First-principles data

Task: estimate the rSCAN result for hcp Ru [P6_3/mmc] (-2.4% biaxial strain in (10-10), no Poisson relaxation).
Answer: density of states within about 0.2 eV of the Fermi level 0.738 states/eV per atom and mean Fermi velocity 7.361 10⁵ m/s

Task: estimate the GGA-PBE result for PbSi7 [R3m].
Answer: density of states within about 0.2 eV of the Fermi level 0.128 states/eV per atom

Task: estimate the GGA-PBE result for ordered Sn1.5Ge0.5C [I-4m2] (ε_[110] = +1.5%, uniaxial) (remark: doubtful).
Answer: density of states within about 0.2 eV of the Fermi level 0.107 states/eV per atom

Task: estimate the PW91 result for ordered Hf0.5Ti0.5N [C2/m] (under biaxial strain of +2.4% in the (001) plane).
Answer: density of states within about 0.2 eV of the Fermi level 0.446 states/eV per atom

Task: estimate the PBE+SOC result for TiRe [Cmmm].
Answer: density of states within about 0.2 eV of the Fermi level 1.004 states/eV per atom and mean Fermi velocity 4.265 10⁵ m/s

Task: estimate the GGA-PBE result for fluorite-type NbH2.
Answer: density of states within about 0.2 eV of the Fermi level 0.338 states/eV per atom and mean Fermi velocity 5.322 10⁵ m/s

Q: What does r²SCAN give for Pt3NiGe2Si2 [Pm] (+3% shear, axes [010] and [100])?
A: The density of states within about 0.2 eV of the Fermi level is 0.265 states/eV per atom.

Task: estimate the vdW-DF-cx result for CuAlO2 [P4/mmm] (remark: doubtful).
Answer: density of states within about 0.2 eV of the Fermi level 0.267 states/eV per atom

Q: What does SCAN give for BaRhAgAs2 [I-4m2] (+3% biaxial strain in (001), no Poisson relaxation)?
A: The density of states within about 0.2 eV of the Fermi level is 0.630 states/eV per atom.

Q: What does GGA-PBE give for Pb5C3Ge2 [R3m] (at a pressure of 2 GPa)?
A: The density of states within about 0.2 eV of the Fermi level is 0.293 states/eV per atom.

Task: estimate the GGA-PBE result for Hf2MoN3 [P-3m1] (at the lattice parameters of Ti2MoN3).
Answer: density of states within about 0.2 eV of the Fermi level 0.334 states/eV per atom

Task: estimate the MS2 result for NbTiSi4 [Amm2].
Answer: density of states within about 0.2 eV of the Fermi level 0.394 states/eV per atom

Task: estimate the GGA-PBE result for YAl2Si2 [P-3m1] (ε_[1-100] = -1.2%, uniaxial).
Answer: density of states within about 0.2 eV of the Fermi level 0.332 states/eV per atom, energy relative to the unstrained cell 1.017 meV/atom and uniaxial stress, positive in tension -1.260 GPa

Task: estimate the GGA-PBE result for Mo3Cr3Pb2 [R32].
Answer: density of states within about 0.2 eV of the Fermi level 0.830 states/eV per atom, spin polarisation near the Fermi level 25.42 % and largest spin moment on one atom 1.129 μB

Q: What does SCAN give for half-Heusler YbPdBi?
A: The density of states within about 0.2 eV of the Fermi level is 0.727 states/eV per atom and the mean Fermi velocity is 4.526 10⁵ m/s.

Q: What does GGA-PBEsol give for BeAl [P-6m2]?
A: The density of states within about 0.2 eV of the Fermi level is 0.388 states/eV per atom and the mean Fermi velocity is 11.48 10⁵ m/s.